Simulation summary

When VLaN3 in Pm-3m is calculated with GGA-PBE, the volume is 12 Å³ per atom. We ran r2SCAN+rVV10 on Cs2GeAs2 in Ibam and found that its energy of formation is -0.6 eV per atom.